ordered Ga₀.₈Al₀.₂As (#119)
functional: DFT-r2SCAN
formation energy per atom: -0.49 eV atom⁻¹